DFT results

Compound; System; Theory; Remark; Result
dissociation of adsorbed CH2C(CH)OH into adsorbed CH2C(CH)O and H on Ru(10-15); -; rev-vdW-DF2; this method missed its lab check; activation barrier from the adsorbed reactant 0.39 eV
elementary step CH2C(CH)N* → CH2C(C)N* + H* on Si-terminated MoSi2(10-11) (hexagonal phase); -; RPBE//rev-vdW-DF2; "the surface itself rearranges; the barrier may be far too high, as the path may not begin at the reactant's lowest pose"; activation barrier from the adsorbed reactant 1.00 eV
the reaction Ru(cyclo[CCHCHCHCHCH])* → Ru* + cyclo[CCHCHCHCHCH]* on Al-terminated RuAl(100); -; RPBE//rev-vdW-DF2; only an estimate, as no saddle converged; activation barrier from the adsorbed reactant 0.60 eV
elementary step *Al(CH3CH(CH2)CH3)(Me-amd) → *Al(Me-amd) + *CH3CH(CH2)CH3 over Al/Ni-terminated NiAl(110); Me-amd: N,N'-dimethylacetamidinate; rev-vdW-DF2; this method missed its lab check; activation barrier from the adsorbed reactant 0.86 eV
elementary step CHCO* + * → CH* + CO* on Mo(321); -; RPBE//rev-vdW-DF2; the saddle has no imaginary mode on a rigid slab; activation barrier from the adsorbed reactant 0.80 eV
dissociation of TaBr4* into TaBr3* and Br* on N-terminated ε-TaN(10-11); -; rev-vdW-DF2; this method missed its lab check; activation barrier from the adsorbed reactant 0.19 eV
dissociation of adsorbed HCHO into adsorbed CH2 and O on Ni(111); -; r2SCAN+rVV10//rev-vdW-DF2; the same calculation in rev-vdW-DF2 missed its lab check; "activation barrier from the adsorbed reactant 0.79 eV; energy of the transition state relative to the gas-phase reactant -0.52 eV"
dissociation of adsorbed COH into adsorbed CO and H on Ir(211); -; rev-vdW-DF2; this method missed its lab check; activation barrier from the adsorbed reactant 0.42 eV
the reaction SiH3Cl* → SiH3* + Cl* on Si-terminated CoSi2(111); -; RPBE//rev-vdW-DF2; the reactant is unbound in this method, so this means little; activation barrier from the adsorbed reactant 1.00 eV
SiClCH3* decomposition to SiCH3* + Cl* on the Si termination of C49-TiSi2(021) in the a < c < b cell setting; -; RPBE//rev-vdW-DF2; -; activation barrier from the adsorbed reactant 0.29 eV
SiF3I(a) → SiF2I(a) + F(a) on the Si-terminated (110) face of Mo3Si; -; optB88-vdW//rev-vdW-DF2; "the same calculation in rev-vdW-DF2 missed its lab check; DFT didn't follow the whole path"; "activation barrier from the adsorbed reactant 0.82 eV; energy of the transition state relative to the gas-phase reactant 0.27 eV"
elementary step SiCl(CH3)2* + * → SiClCH3* + CH3* on W(110); -; RPBE//rev-vdW-DF2; further bonds break past the saddle; activation barrier from the adsorbed reactant 0.59 eV
the reaction RhF* → Rh* + F* on Rh(111) precovered with 4.0 I per nm²; 1.01 nm² cell; optB88-vdW//rev-vdW-DF2; "the same calculation in rev-vdW-DF2 missed its lab check on clean surfaces' barriers; the saddle has no imaginary mode on a rigid slab"; "activation barrier from the adsorbed reactant 0.39 eV; reverse activation barrier from the separately adsorbed products 0.24 eV; energy of the transition state less that on the clean surface, both relative to the gas -0.25 eV"
SiHF* → SiH* + F* step on the Si-terminated RhSi(011) slab (MnP prototype, axes b < a < c); -; optB88-vdW//rev-vdW-DF2; the same calculation in rev-vdW-DF2 missed its lab check; activation barrier from the adsorbed reactant 0.46 eV
surface reaction CH3NH* → CH3N* + H* on the Si-terminated IrSi(011) surface (axes b < a < c); -; r2SCAN+rVV10//rev-vdW-DF2; the same calculation in rev-vdW-DF2 missed its lab check; activation barrier from the adsorbed reactant 1.48 eV
the reaction Al(CH3O)Cl2* → AlCl2* + CH3O* on Al-terminated Al3Ta(110); -; RPBE//rev-vdW-DF2; -; "activation barrier from the adsorbed reactant 0.91 eV; energy of the transition state relative to the gas-phase reactant -0.94 eV"